Simulation summary

[r2SCAN+rVV10] InTeBr in P3m1, #156: net magnetic moment μ = 0.0 μ_B/atom
[r2SCAN+U] InMoO2 in R-3m: net magnetic moment μ = 0.0 μ_B/atom